Calculated properties

BeO in #225 / hybrid DFT (HSE06) / theoretical smallest direct gap: 10.83 eV / ρ: 3.54 g cm⁻³ [expt.: BeO (P63mc): band gap = 10.6 eV, density = 3 g/cm³ (fiber)]
GaSe in #164 / HSE06+D3 / theoretical smallest direct gap: 1.57 eV / theoretical energy gap including spin-orbit interaction: 1.54 eV / ρ: 5.23 g cm⁻³ / decomposition energy (negative if stable): 6 meV per atom [expt.: GaSe (hexagonal, layered): density = 5.03 g/cm³; GaSe (phase not stated): smallest direct gap = 2.0 eV (single crystal, 298 K, E0 reflection peak at zone centre, same for both polarizations), band gap = 2.05 eV (298 K)]
Hg$_3$As$_4$O$_8$ in #14 / r2SCAN+rVV10 / theoretical smallest direct gap: 2.70 eV
CuAl2AsSe2 in I-4m2 / hybrid DFT (HSE06) / theoretical smallest direct gap: 1.83 eV / ρ: 4.36 g cm⁻³ / decomposition energy (negative if stable): 15 meV per atom
SrPbNdCoTi$_2$O$_9$ in #158 / hybrid DFT (HSE06) (remark: 4f levels left out) / theoretical smallest direct gap: 3.76 eV / theoretical energy gap including spin-orbit interaction: 3.62 eV
MgNb$_2$O$_4$ in #58 / hybrid DFT (HSE06) / theoretical smallest direct gap: 2.24 eV
Ta$_2$V$_4$O$_9$ in #165 / r2SCANh / theoretical smallest direct gap: 2.18 eV / theoretical energy gap including spin-orbit interaction: 2.09 eV / ρ: 7.11 g cm⁻³ / decomposition energy (negative if stable): -13 meV per atom
Li$_2$BiSbSe$_4$ in #166 / hybrid DFT (HSE06) / theoretical smallest direct gap: 1.25 eV
InTaO$_3$ in #160 / r2SCANh / theoretical smallest direct gap: 1.44 eV / theoretical energy gap including spin-orbit interaction: 1.17 eV / ρ: 8.59 g cm⁻³ / decomposition energy (negative if stable): 218 meV per atom
Tl$_2$SiTe$_3$ in #2 / hybrid DFT (HSE06) / theoretical smallest direct gap: 1.26 eV
ZnFeO$_2$ in #115 / r2SCAN+U / theoretical smallest direct gap: 0.31 eV
BaSrHgGe in P4/nmm / hybrid DFT (HSE06) / theoretical smallest direct gap: 0.59 eV
BeZnP$_4$ in #19 / r2SCANh / theoretical smallest direct gap: 2.10 eV / ρ: 3.05 g cm⁻³ / decomposition energy (negative if stable): 32 meV per atom
CdZnInOF5 in #29 / hybrid DFT (HSE06) / theoretical smallest direct gap: 3.11 eV
Zn2InPSe2 in #156 / r2SCAN+rVV10 / theoretical smallest direct gap: 1.35 eV
Cu$_2$ZnSiTeS$_3$ in #8 / hybrid DFT (HSE06) / theoretical smallest direct gap: 1.90 eV